Computed values

According to r²SCAN, without spin-orbit coupling, over all directions, Cu2CdSiSeS3 (Cm) has an electron effective mass m* of 0.21 m0.
At the r²SCAN+U+rVV10 level, α-cupric iodate shows an incompressibility of 43 GPa.